Calculated properties

Compound & Space group & System & Functional & Density of states within about 0.2 eV of the Fermi level [states/eV per atom] & Energy relative to the unstrained cell [meV/atom] & Shear stress [GPa] \\
\hline
monoclinic nickel platinum silicide Ni3PtSi4 & No. 6 & +6.75% shear deformation between [100] and [010] & GGA-PBE & 0.309 & 19.62 & 7.049 \\